With r2SCAN, we obtain for NaCa3Zr4N8 (R-3m) (remark: the magnetic order is undecided) a magnetic moment of 0.05 μ_B/atom.

Calculations on BaIr2O6(0001) surface (P-31m, No. 162) with r2SCAN yield a r2SCAN molecular adsorption energy of H2 of -0.11 eV.

With r2SCAN, we obtain for MnFe5Al2(210) surface (P-4m2, No. 115) a work function of 4.20 eV.

With r2SCAN, we obtain for Ac4Be3O9 (P212121) a magnetic moment of 0.00 μ_B/atom.

Calculations on the (0001) surface of Na2Nb4Mo2O17 (P321) with r2SCAN yield an ionization energy of 8.57 eV.

Calculations on the (0001) surface of Co3PtCu2 (P-3m1) (slab: large) with r2SCAN yield a meta-GGA (r2SCAN) adsorption energy for *C of 3.48 eV, a *CH3 adsorption energy ΔE from r2SCAN of 0.64 eV and a r²SCAN adsorption energy difference ΔE_C − ΔE_CH3 of 2.85 eV.

With r2SCAN, we obtain for KGaW6Te6 (P-6) an average surface energy of the equilibrium crystal shape of 0.16 J/m^2, a Wulff area fraction of the main facet family of 93 %, an equilibrium morphology flatness of 1, an elongation of the equilibrium crystal habit of 8.46, a sphericity of the Wulff shape of 0.61 and an energy of formation of a 5 nm nanocrystal of -0.157 eV/atom.

With r2SCAN, we obtain for the (11-1) surface of Na8SrZnW2N8 (C2) a surface energy σ of 0.70 J/m^2.